formula	symmetry	system	method	CBM effective mass [m0]
HfGeO4	#115	16 GPa	DFT-r2SCAN	0.29